Simulation summary

* BaPd2Si (R-3m): WC density of states within about 0.2 eV of the Fermi energy 0.593 states/eV per atom, mean magnitude of the group velocity on the Fermi surface 5.763 10⁵ m/s
* HfSi (hafnium monosilicide) (Fm-3m): r2SCAN meta-GGA density of states within about 0.2 eV of the Fermi energy 0.240 states/eV per atom, mean magnitude of the group velocity on the Fermi surface 4.855 10⁵ m/s, G_Hill 52.03 GPa, VRH Young's modulus 137.0 GPa, elastic stiffness constant C11 283.2 GPa, elastic stiffness constant C12 45.16 GPa